DFT results

## 4H-silicon carbide, pair made of F substituting for C and Al substituting for Si, 4H polytype, charge +1, spin 1/2, on the hexagonal site of Si and the quasi-cubic site of C, about Cs symmetry, nucleus: Si with 4 C at 1.87 to 1.89 Å, 3.08 Å from the atom with the most spin
r2SCAN on HSE06 geometries results
remark: this charge is never the stable one
spin density integrated over the atom's Voronoi cell: 0.009 electrons